Simulation summary

- amorphous In2O3, O atom (bonded to 4 In at 2.12 to 2.28 Å) (the lower in coupling of 2 such), defect-free, quenched sample 7: LAK on r2SCAN geometries (remark: such values missed their lab check; a learned potential made the glass) NQCC C_Q for ¹⁷O 1.44 MHz
- the reaction SiICH3* → CH3* + SiI* on Si-terminated ZrSi2(021) (axes c < a < b): r2SCAN+rVV10//rev-vdW-DF2 (remark: not checked against measurements) ΔE_r (each adsorbed species calculated separately) -0.63 eV
- the reaction AlH(N(CH3)2)* → AlH* + N(CH3)2* on Al-terminated NiAl(100): optB88-vdW//rev-vdW-DF2 (remark: the same calculation in rev-vdW-DF2 missed its lab check) forward barrier E_a,fwd, referenced to the adsorbed reactant 0.70 eV
- rutile TiO2 (P4_2/mnm), Ni substituting for Ti (Ni_{Ti}), net spin 1 μB at charge +1 and 0 μB at charge 0: HISS (remark: one charge is never the lowest (negative U); the spin is unsure; the same atoms are lower as another defect; a lower electronic state was found; depends on the cell's size; such values missed their lab check) classical (Franck-Condon) emission energy for radiative electron capture at charge +1 2.11 eV
- Ni solute at the bcc Mo Σ3 (110) twist boundary, substituting for Mo, 1.19 solute atoms per nm²: r2SCAN + Landauer transport (remark: this method missed its lab check on pure metals' clean boundaries; may not be converged) ΔRA relative to the clean boundary 0.048 fΩ m², AR 0.808 fΩ m², average electron reflection coefficient 48.3 %, Landauer G/A 0.5980 ×10¹⁵ S/m²
- gaseous ReF5, name: rhenium pentafluoride: binary-encounter-Bethe (BEB) theory on G0W0 levels//ωB97X-D3(BJ) (remark: not checked against measurements) total ionization cross section at an incident electron energy of 12 eV 0.0701 Å², total ionization cross section at an incident electron energy of 15 eV 0.269 Å², total ionization cross section at an incident electron energy of 20 eV 1.58 Å², total ionization cross section at an incident electron energy of 30 eV 4.72 Å², total ionization cross section at an incident electron energy of 50 eV 8.06 Å², total ionization cross section at an incident electron energy of 70 eV 9.52 Å²
- (0001)-oriented hexagonal La2O3 with a hydroxylated surface carrying 10.0 OH sites per nm², surface O atom (bonded to 3 La, and to Al of the adsorbate; 0.3 Å below the adsorbate-free surface's top heavy atom) beside the adsorbed product of the step O-H* + AlMe3 → O-AlMe2* + CH4, coverage 0.83 per nm²: r2SCAN ΔSCF on r2SCAN+rVV10 geometries (remark: its lab check passed, but had no case like this; one of several forms of this termination; the surface is metastable, as it has a lower form; the substrate's O line converged slowly; the product may have lower forms) O 1s XPS shift due to initial-state effects, measured from the substrate's own peak -0.14 eV
- a-InZnO (In:Zn = 1:5), O atom (neighbours Zn at 1.93 Å (which has 4 O), Zn at 1.96 Å (4 O), Zn at 2.00 Å (4 O), In at 2.15 Å (5 O)), defect-free, quenched sample 3, 1 eV broadening, energy scale calibrated to ZnO's measured peak: r2SCAN with a full core hole (remark: such values missed their lab check; a learned potential made the glass) onset energy of the oxygen K-edge NEXAFS spectrum at the 0.25 Mb level 532.05 eV, center of gravity of the O K-edge absorption from 528 to 548 eV 538.67 eV, photon energy of the 1st of 5 absorption maxima at the oxygen K edge 533.8 eV, E_peak (O K-edge XAS, 2nd of 5 peaks) 535.7 eV, oxygen K-edge NEXAFS peak position (3rd peak out of 5) 537.5 eV, O K-edge XAS peak position (4th of 5 peaks) 541.8 eV
- monoclinic HfO2 (P2_1/c), defect pair of Al substituting for Hf and Nb substituting for Hf (Al_{Hf}–Nb_{Hf}), charge -1, spin 1/2, about C1 symmetry, nucleus: Hf with 7 O at 2.04 to 2.26 Å, 3.47 Å from the atom with the most spin: DD-PBE0 on HSE06 geometries (remark: hardly checked against measurements for such a metal; the isotropic part lacks core polarization) ¹⁷⁷Hf isotropic hyperfine parameter a_iso 6.10 MHz, ¹⁷⁷Hf anisotropic hyperfine parameter b (A∥ = a + 2b) -0.16 MHz
- In-Ga-Zn oxide (amorphous, 1:1:4 metal atomic ratio), O atom (bonded to 1 In, 1 Ga and 1 Zn; 1.70 Å from the defect) at interstitial H (charge -1; as a hydroxyl; nearest metals Zn at 2.4 Å, Ga at 2.6 Å, Zn at 2.6 Å, Ga at 2.7 Å and Zn at 2.8 Å): HSE06 on r2SCAN geometries (remark: such values missed their lab check; a learned potential made the glass; the structure isn't a minimum in HSE06; it may ionize in a larger cell; metals trap two of the electrons, and in HSE06 such forms are almost never as stable as charge +1; includes a lasting rearrangement of the glass) NQCC C_Q for ¹⁷O 3.52 MHz
- bare tetragonal SrTiO3(001), TiO2-ended, ordered monolayer of the sulfonic acid C8H18O3S (R-SO3H → RSO3* + H*, R = octyl, H* on a surface anion): r2SCAN+rVV10 on rev-vdW-DF2 geometries (remark: not checked against measurements; a small difference, which magnifies errors) differential reaction energy per molecule from 2.20 to 3.30 molecules/nm² (negative = favorable) -3.7 eV, differential reaction energy per molecule from 3.30 to 4.95 molecules/nm² (negative = favorable) -1.5 eV
- amorphous In-Ga oxide (In:Ga = 1:2), O atom (bonded to 1 In and 2 Ga at 1.88 to 2.11 Å), defect-free, quenched sample 5: LAK on r2SCAN geometries (remark: such values missed their lab check; a learned potential made the glass) NQCC C_Q for ¹⁷O 4.22 MHz
- amorphous Ga-Zn oxide (Ga:Zn = 2:1), O atom (bonded to 3 Ga; 2.67 Å from the defect) at interstitial H (charge -1; as a hydroxyl; nearest metals Ga at 2.2 Å, Ga at 2.2 Å, Zn at 2.4 Å, Ga at 2.9 Å and Ga at 3.1 Å): LAK on r2SCAN geometries (remark: such values missed their lab check; a learned potential made the glass; metals trap two of the electrons) NQCC C_Q for ¹⁷O 5.33 MHz
- interstitial Zn near the interface in model 2 of a-SiO2 on a-InGaZnO4, 0.7 Å into the amorphous SiO2 from interface 1, bonded to 4 O at charge +2, bonded to 4 O at charge 0: TASK (remark: one site in one model; a metastable level in HSE06; includes a wider rearrangement of the stack; the same calculation in HSE06 missed its lab check) (+1/0) charge transition level above the a-InGaZnO4 VBM 1.36 eV
- amorphous Ga2O3, O atom (bonded to 3 Ga; 2.59 Å from the defect) (the higher in coupling of 2 such) at an O vacancy holding one H (charge -1; as H on metal; the missing O was bonded to 3 Ga; nearest metals Ga at 1.9 Å, Ga at 2.0 Å, Ga at 2.2 Å, Ga at 3.0 Å and Ga at 3.2 Å): LAK on r2SCAN geometries (remark: such values missed their lab check; a learned potential made the glass; metals trap two of the electrons) NQCC C_Q for ¹⁷O 5.20 MHz
- bare Pd(111) slab, O atom (in O2; bonded to O, and to Pd of the surface) of reacted O3 (split into O2 (on Pd) and O (on Pd)), coverage 0.95 per nm²: r2SCAN ΔSCF on r2SCAN+rVV10 geometries (remark: other products may be lower) O 1s core-level binding energy (CLBE, Fermi-level reference, aligned to one measured peak) 530.55 eV
- H3PO4-assisted hydrolysis of the Ge–Ge bond in the germanium cluster model GeH(OH)2-GeH3 in aqueous solution, 3 further explicit waters, etchant at 1 mol/L, direct path with no adduct: LC-ωPBE-D3(BJ)/SMD//B3LYP-D4 (remark: this method missed its lab check) G_rel of the reactant complex (RC) at 25 °C, with the infinitely separated reactants set to zero 11.2 kJ/mol, free-energy barrier from the infinitely separated reactants to the first TS at 25 °C (Ge–O bond formation, Ge–Ge bond rupture and H transfer) 164.4 kJ/mol, ΔG of the intermediate vs. separated reactants (bond broken, new group bound to the center, 25 °C) 157.4 kJ/mol, Gibbs free energy change from the isolated reactants to the second transition state (involving 2 H transfers) at 25 °C 154.0 kJ/mol, free energy of the product complex with respect to the isolated reactants at 25 °C 11.9 kJ/mol
- reaction Ni(CH2CHCH2)(Cp)* + H* → Ni(Cp)* + CH3CHCH2* on Ni/Si-terminated NiSi(111) precovered with 2.6 H per nm², 1.16 nm² cell: RPBE//rev-vdW-DF2 (remark: the layer rearranges into a higher form than its reference, and a lower one may exist; the path may rise further; only an estimate, as no saddle converged) E_a relative to separately adsorbed reactants 0.61 eV
- TaB2 (P6/mmm), Si substituting for Ta (Si_{Ta}): DFT-r2SCAN q_Bader(Si) 0.98 e, Si site moment, m(Si) 0 μ_B, relaxation volume 1.1 Å^3, nearest Si–B separation 2.22 Å, nearest Si–Ta separation 2.80 Å
- CHC(O)CHCC* dissociation to CHCCHCC* + O* on the RuAl(110) surface exposing both Al and Ru: optB88-vdW//rev-vdW-DF2 (remark: the same calculation in rev-vdW-DF2 missed its lab check) forward barrier E_a,fwd, referenced to the adsorbed reactant 0.67 eV
- an intermediate of the gas-phase protolysis IrF6 + PH3 → Ir(PH2)F5 + HF, quartet, whose only reacting bonds are the old Ir-F and the new H-F: ωB97X-D3(BJ) ΔS with respect to the free reactants at 298 K and 1 bar -81.4 J/(mol K), Hirshfeld charge of the first reactant fragment -0.36 e, net spin population on the first reactant fragment 2.00
- GaAs(110) clean surface, reaction H2O(g) → OH* + H* (dissociative adsorption; OH goes to the Ga atom and H to the As atom) at two bonded surface atoms (bare Ga and bare As), 1.35 nm² cell: ωB97M-V//r2SCAN+rVV10 (remark: r2SCAN+rVV10 missed its lab check on barriers) ΔE‡ (from the adsorbed state) 1.71 eV, apparent activation energy (TS relative to the separated reactants) 0.78 eV, activation energy for the back reaction 0.81 eV
- polar o-phase HfO2 (Pca21, No. 29) with Se at an anion-site fraction of 1.56%, stress-free, Hf32O63Se cell, uniform polarization reversal through the tetragonal structure: HSE06 on r2SCAN+rVV10 geometries (remark: not checked against measurements; the tetragonal structure is no minimum here, so the path may pass by others) polarization switching barrier 95.6 meV per formula unit
- α-cristobalite SiO2(101) with 4.9 single silanols per nm², reaction O-WF5* + tBuOH → O-WF4(OtBu)* + HF (co-reactant's ligand exchange; following O-H* + WF6 → O-WF5* + HF; the grafted W is bonded to one O of the surface), 1.63 nm² cell: r2SCAN+rVV10 (remark: not checked against measurements) pre-reaction adsorption energy (negative = energetically favorable) -1.01 eV, reaction energy after byproduct desorption, relative to the separated reactants -0.48 eV, reaction energy from isolated reactants to adsorbed products (before desorption) -0.66 eV, desorption energy of the gaseous byproduct 0.18 eV
- structurally distorted (100)-oriented cubic TaN with a bare surface, surface Ta atom (bonded to 5 N, and to F of the adsorbate; 0.5 Å below the adsorbate-free surface's top heavy atom) beside adsorbed atomic F, coverage 0.65 per nm²: r2SCAN on r2SCAN+rVV10 geometries (remark: the thin slab distorts; the surface is metastable, as it has a lower form) Q_Bader of Ta (ground state) 2.16 e, Ta Bader charge (core-hole state, incl. hole charge) 1.67 e
- crystalline GaF3 (R-3c), etch reaction GaF3(s) + N2H4(g) → GaF3(N2H4)(g): rev-vdW-DF2//r2SCAN+rVV10 (remark: only r2SCAN+rVV10 has a lab check's verdict) overall energy of reaction per atom etched 0.63 eV
- β-Si3N4, Se substituting for N (Se_{N}), charge -2, spin 1/2, on the N site with 3 Si at a mean 1.74 Å, about C1 symmetry, nucleus: N with 3 Si at 1.71 to 1.79 Å, 1.79 Å from the atom with the most spin: r2SCAN on HSE06 geometries (remark: this charge is never the stable one) quadrupolar coupling constant C_Q for nitrogen-14 -2.35 MHz, integrated spin magnetization in the atom's Voronoi volume 0.072 electrons
- otherwise H-passivated Si(001)-(2×1) surface, band of the antisymmetric Si-C stretch of C bonded to four Si (mixed with the rock of SiH3 bonded to C; the lower in wavenumber of 2 such; 2 modes per cell) at the reacting site after the step Si2H6(g) → SiH3* + SiH3* (at the two atoms of one dimer (bare Si and bare C)), 2.4 nm² cell: r2SCAN+rVV10 (remark: the product may have lower forms; less sure, as it couples to atoms that were held) share of the assigned vibration in the band 45 %
- α-Ga2O3 (R-3c) doped with H on 4.17% of the O sites (2.6×10²¹ cm⁻³), periodic array of neutral dopants, at the undoped r2SCAN lattice, no spin-orbit coupling: HSE06 on r2SCAN geometries (remark: not checked against measurements; its carriers are neither clearly free nor bound) calculated Δ(E_C − E_V) on doping for the host-like band edges 0.262 eV
- zircon-type HfSiO4, As interstitial (As_{i}): DFT-r2SCAN QTAIM charge of the As atom with the defect in the +5 charge state 2.84 e, QTAIM charge of the As atom with the defect in the +3 charge state 1.73 e, QTAIM charge of the As atom with the defect in the +1 charge state 0.52 e, QTAIM charge of the As atom with the defect in the -1 charge state -0.58 e, QTAIM charge of the As atom with the defect in the -3 charge state -1.52 e, QTAIM charge of the As atom with the defect in the -5 charge state -1.63 e
- clean, dimerized Si0.5Ge0.5(100) with p(2x2) dimer buckling, surface Ge atom (bonded to Si and 3 Ge, and to W of the adsorbate; 1.7 Å below the adsorbate-free surface's top heavy atom) beside reacted WF6 (split into F5W (on Ge and Si) and F (on Si)), coverage 0.82 per nm²: r2SCAN ΔSCF on r2SCAN+rVV10 geometries (remark: its lab check passed, but had no case like this; one random arrangement of the alloy; a 3p hole stands in for the 3d one; other products may be lower) Ge 3d5/2 XPS shift due to initial-state effects, measured from the substrate's own peak 0.17 eV
- H-covered GaN(0001)-2×2 with N adatoms, reaction Zn(C2H5)2(g) + H* → ZnC2H5* + C2H6(g) (exchange with a surface group; the molecule's C atom bonds to the surface group's H atom, and the rest of the molecule stays on the surface) at a surface N adatom, 1.05 nm² cell: r2SCAN+rVV10 (remark: not checked against measurements) ΔE_ads before reaction (negative if bound) -0.72 eV, net reaction energy including product desorption, from separated reactants to separated products -0.95 eV, reaction energy from separated reactants to adsorbed products, before desorption -1.26 eV, desorption energy E_des (gaseous product) 0.31 eV